BEEF-vdW gives Hf3Zn3N (Fd-3m) (remark: doubtful: it includes the strain energy of another functional's geometry) a formation energy from the elements of -0.67 eV atom⁻¹.